Simulation summary

When RuNi<sub>5</sub>Nb<sub>4</sub>Ti<sub>2</sub> (I4mm) is calculated with optB86b-vdW (remark: doubtful: it includes the strain energy of another functional's geometry), the ΔH<sub>mix</sub> relative to TiNb<sub>2</sub>Ru<sub>3</sub> (P4/mmm) and TiNb<sub>2</sub>Ni<sub>3</sub> (P4/mmm) is -6.526 meV atom⁻¹.